With PW6B95-D3(BJ)//ωB97X-D3(BJ), we obtain for the product complex of the gas-phase silylation Ni(Me-amd)2 + Si2H6 → Ni(Me-amd)(SiH3) + SiH3N(C(CH3)(NCH3))(CH3) (singlet; Me-amd: N,N'-dimethylacetamidinate) (remark: not checked against measurements) an enthalpy relative to the separated reactants at 298 K of -71.3 kJ/mol.
With HSE06 on r²SCAN geometries, we obtain for an O atom (neighbours In at 2.08 Å (which has 5 O), In at 2.09 Å (5 O), Zn at 2.13 Å (3 O), In at 2.45 Å (6 O); 3.12 Å from the defect) at an O vacancy holding two H (charge 0; as two H on metals; the missing O was bonded to 2 In and 2 Zn; nearest metals In at 2.1 Å, Zn at 2.3 Å, In at 2.4 Å, Zn at 2.6 Å and Zn at 3.7 Å) in amorphous oxide with a metal composition of In:Ga:Zn = 5:1:3 (remark: such values missed their lab check; a learned potential made the glass) a ¹⁷O quadrupole coupling constant (C_Q) of 3.57 MHz and a η (EFG) of 0.23.
With r²SCAN+rVV10, we obtain for HCl-adsorbed β-Ga2O3(010) (rearranged, initially clean, 15.3 molecules/nm²) (1.37 nm² slab cell) (remark: a rebuilt layer, which a real surface needn't reach) a mean net Bader charge before modification, lifted surface Ga atoms bonded to 2 added Cl atoms of 1.97 e and an avg. Ga–O backbond length, pre-modification (only bonds left intact, raised surface Ga with 2 added Cl attached) of 1.905 Å.
Calculations on the reaction 1/2 I2(g) → I(surface) on initially clean Rh(111) after adsorption of 5.4 I atoms per nm² (0.75 nm² slab cell) with rev-vdW-DF2//r²SCAN+rVV10 (remark: r2SCAN+rVV10 missed its lab check; r2SCAN+rVV10's magnetism here may be an artefact) yield a ΔE_r averaged over coverage from 0 to this value of -2.16 eV and an interval-averaged reaction energy (coverage from 4.0/nm² to the current coverage) of -2.05 eV.